{"compound": "zinc blende BN", "system": "Mg replacing B (MgB), charge 0, spin 1/2, about C3v symmetry, nucleus: B with 4 N at 1.50 to 1.59 Å, 3.23 Å from the atom with the most spin, mean of 6 alike", "method": "r2SCAN on HSE06 geometries", "remark": "in a test radical the isotropic part was over 25% off the all-electron value", "isotropic component of the boron-11 hyperfine interaction [MHz]": -2.28, "¹¹B anisotropic hyperfine constant b (A∥ = a + 2b) [MHz]": 0.28}